Simulation summary

compound & symmetry & method & heat of formation [eV atom⁻¹] \\
\hline
InGa3Sb4 & I-42m & r2SCAN & -0.23 \\